DFT results

Compound  Symmetry  Functional  Remark  Result
Br$_{4}$Li$_{2}$Mn  Cmmm  r²SCAN+U  -  mean atomic volume 23.9 Å^3/atom
LuZr4Pb3Se  P-31m  DFT-r2SCAN  -  crystal density 9.98 g/cm³; formation energy ΔE$_{cp}$ relative to the most competing phases 59 meV atom⁻¹; energy of cohesion 4.90 eV per atom; D(E$_{F}$) 0.41 per eV per atom
NbO$_{3}$Ra  P6$_{3}$/mmc  DFT-r2SCAN  -  net spin moment 0.00 μB/atom
GeScTi  Pnma  DFT-PBEsol  the magnetic order is undecided  net spin moment 0.31 μB/atom
IrLi$_{2}$Si$_{3}$  P6$_{3}$/mmc  DFT-r2SCAN  -  ΔH$_{f}$ -0.51 eV per atom
Al$_{4}$I$_{3}$La$_{8}$Ni$_{4}$  P$\bar{6}$m2  PBEsol, fully quasi-harmonic  -  full-QHA α$_{V}$/3 at 300 K (PBEsol) 14.0 10⁻⁶/K
Fe$_{5}$LiO$_{8}$  R$\bar{3}$m  DFT-HSE06  -  ΔH$_{f}$ -1.82 eV per atom
BeN$_{2}$O$_{2}$Zr$_{2}$  P2$_{1}$2$_{1}$2  diffusion Monte Carlo on cohesion (with LDA's fixed nodes)  -  diffusion Monte Carlo cohesive energy 6.80 eV per atom